compound	symmetry	system	lab value	functional	remark	result
Nb4CN2	#119	neutral Nb monovacancy (V_Nb) (5-fold site), 35-atom cell	-	r2SCAN+SOC	-	average DOS within approximately ±0.4 eV of the Fermi level 0.412 states/eV per atom
alpha-quartz SiO2	P3221	(0001) surface, 9.1 Å film	SiO2 (amorphous): ionisation energy 9.4 eV	PBEsol	-	E_vac − E_VBM 8.36 eV
(10-10) NiAs-type nickel selenide surface	-	9.4 Å film	-	PBE	-	average DOS within approximately ±0.2 eV of the Fermi level 0.607 states/eV per atom
TiAl (titanium aluminide)	#187	(11-20) surface, 7.2 Å film	-	PBE	-	γ_surf 1.51 J/m2
LiPN2	I-42d	-	-	r2SCAN	-	calculated minimum direct energy gap 5.229 eV
Nb6C5N	#162	-	-	SCAN	-	average DOS within approximately ±0.4 eV of the Fermi level 0.387 states/eV per atom
LaTaO4 (lanthanum tantalate)	#13	(010) surface, 5.7 Å film	-	r2SCAN	-	average nearest-neighbor distance 1.962 Å; height difference between the highest and lowest nuclei in the film 4.585 Å; minimum atomic pair distance r_min 1.827 Å
Sn2SiGeO8	#1	-	-	PBE+D3(BJ)	doubtful: it includes the strain energy of another functional's geometry	E_mix (ref. SnSiO4 and SnGeO4, both P21) 52.50 meV per atom